First-principles data

Within rev-vdW-DF2, a bilayer of GaSe-type Ga2SSe (S-Ga-Ga-Se from the bottom) on SnS2 in AbC CaaC stacking (sites labeled bottom to top, uppercase for anions and lowercase for cations, strained to the same lattice parameter) (remark: not checked against measurements; sensitive to the choice of valence shells) is found to have an energy relative to AbC AbbA stacking of 75.62 meV per unit cell and an interlayer spacing between the facing atomic planes of 3.717 Å. Within r²SCAN+rVV10, a bilayer of GaSe-type GaInS2 (S-Ga-In-S from the bottom) on PtSe2 midway between AbC AbbA and AbC BccB stacking (sites labeled bottom to top, uppercase for anions and lowercase for cations, strained to the same lattice parameter) (remark: not checked against measurements) is found to have an energy relative to AbC AbbA stacking of 18.05 meV per unit cell, an interlayer spacing between the facing atomic planes of 3.251 Å and an electrostatic potential step (vacuum above minus below) of -327.4 mV.